DFT results

Calculations on rhombohedral InF3 in R-3c (+1.5% biaxial strain in the (0001) plane) with PBEsol yield a total (electronic + ionic) dielectric constant of 6.2. Calculations on rosiaite-type PbSb2O6 (+0.75% uniaxial strain along [1-100]) with PBEsol yield a total (electronic + ionic) dielectric constant of 16.3. Calculations on triclinic C16H22S8 in P-1 with r²SCAN+D3(BJ) (remark: doubtful) yield a total (electronic + ionic) dielectric constant of 4.0. Calculations on monoclinic H8NC3Cl in P21/c with r²SCAN+D3(BJ)-ATM yield a total (electronic + ionic) dielectric constant of 4.0. With PBEsol, we obtain for Cs2U2O7 in C2/m (+1.5% biaxial strain in the (001) plane) a total (electronic + ionic) dielectric constant of 15.3. With r²SCAN, we obtain for rhombohedral UCdO4 in R-3m a total (electronic + ionic) dielectric constant of 21.6. With r²SCAN, we obtain for Na2UO4 in Pbam (+4.5% shear strain between [010] and [100]) a total (electronic + ionic) dielectric constant of 10.3. Calculations on rhombohedral Sb6TeO12 in R-3 with PBEsol yield a total (electronic + ionic) dielectric constant of 15.4. With PBEsol, we obtain for tetragonal CaAl2S4 in I422 (+0.8% uniaxial strain along [100]) a total (electronic + ionic) dielectric constant of 12.4. Calculations on tetragonal BeZnTe2 in P-4m2 (+1.5% biaxial strain in the (001) plane, other dimensions held) with PBEsol yield a total (electronic + ionic) dielectric constant of 10.3. With PBEsol, we obtain for vacancy-ordered double perovskite Cs2PtCl6 (+1.6% uniaxial strain along [110]) a total (electronic + ionic) dielectric constant of 5.7. Calculations on Ba4Ta2O9 in P63/m with PBEsol yield a total (electronic + ionic) dielectric constant of 18.0. Calculations on trigonal SrSn2Te3 in P-3m1 with PBEsol (remark: doubtful) yield a total (electronic + ionic) dielectric constant of 68.9. Calculations on orthorhombic GeSiO4 in C2221 with PBEsol yield a total (electronic + ionic) dielectric constant of 4.8. Calculations on pyrite-type MgSe2 with PBEsol yield a total (electronic + ionic) dielectric constant of 11.3. With PBEsol, we obtain for rhombohedral CaCdPH in R-3m a total (electronic + ionic) dielectric constant of 17.3. With PBEsol, we obtain for Ge2SiN4 in Fd-3m a total (electronic + ionic) dielectric constant of 15.6. Calculations on monoclinic BeCdHgS3 in Cm with PBEsol (remark: doubtful) yield a total (electronic + ionic) dielectric constant of 12.4. Calculations on triclinic C6H28N6S6Si2 in P-1 with r²SCAN yield a total (electronic + ionic) dielectric constant of 5.5. With LDA, we obtain for trigonal CdHfN2 in P3m1 (remark: doubtful) a total (electronic + ionic) dielectric constant of 36.5. Calculations on monoclinic Li2Ga2SiS6 in Cc with r²SCAN+D3(BJ)-ATM yield a total (electronic + ionic) dielectric constant of 8.2. With PBEsol, we obtain for trigonal InYAl2N4 in P3m1 (-3% biaxial strain in the (0001) plane) (remark: doubtful) a total (electronic + ionic) dielectric constant of 11.6. With PBEsol, we obtain for tetragonal MgB2S4 in I4/m a total (electronic + ionic) dielectric constant of 14.1. Calculations on Yb4Bi2O in I4/mmm with PBEsol (remark: doubtful) yield a total (electronic + ionic) dielectric constant of 38.3. With PBEsol, we obtain for rock-salt NaF in Fm-3m (+1.6% biaxial strain in the (001) plane, other dimensions held) a total (electronic + ionic) dielectric constant of 5.6. In the lab, unstrained NaF (Fm-3m) shows a static permittivity of 5.08 (298 K). With PBEsol, we obtain for orthorhombic InAsO4 in C2221 (remark: doubtful: it relaxed to a cell whose proportions differ from the given one's by over 8%) a total (electronic + ionic) dielectric constant of 7.7. Calculations on orthorhombic GaAlPAs in Pmm2 with PBEsol yield a total (electronic + ionic) dielectric constant of 12.5. With PBEsol, we obtain for monoclinic SiO2 in P21/c (-3% biaxial strain in the (001) plane) a total (electronic + ionic) dielectric constant of 3.9. Experiment gives unstrained SiO2 (amorphous, silica glass) a static permittivity of 3.8 (298 K). With PBEsol, we obtain for cubic BaZrO3 (started as P4/mbm) a total (electronic + ionic) dielectric constant of 72.8. Measurements on it find a static permittivity of 40 (ceramic, at 7 GHz). With PBEsol, we obtain for tetragonal AgAl2AsSe2 in I-4m2 (remark: doubtful) a total (electronic + ionic) dielectric constant of 10.4. With r²SCAN, we obtain for Y2O2Te in I4/mmm a total (electronic + ionic) dielectric constant of 23.2. With PBEsol, we obtain for B1 BaS a total (electronic + ionic) dielectric constant of 14.5. As measured, it has a static permittivity of 11.3.